DFT results

We ran r²SCAN+rVV10 on Hf-for-Zn substitution at the (21-30) 180° domain wall of wurtzite-structure ZnO (array of kinks spaced 2.5 cells apart on an IDB*, wall moves as the kinks move, defect of charge +2, wall area 89 Å²/defect) (remark: not checked against measurements; uncorrected for its images' field, which can attract the wall) and found that its binding energy to the wall (positive if they attract) is 0.301 eV and its size of its energy difference between the two domains is 0.001 eV.
When F in place of O at the 180° domain wall on (21-30) in wurtzite ZnO (an IDB* with a kink every 2½ cells, whose step moves those kinks, charge +1, one defect per 89 Å² of wall) is calculated with PBEsol on r²SCAN+rVV10 geometries (remark: not checked against measurements; uncorrected for its images' field, which can attract the wall), the binding energy to the wall (positive if they attract) is 0.148 eV and the size of its energy difference between the two domains is 0.002 eV.